DFT results

## La3Ag2Ga9 [Immm]
r²SCAN results
absorption of a small sphere in water (400 to 700 nm): 12 μm²/μm³
absorption of a small sphere in water (700 to 1350 nm): 4.4 μm²/μm³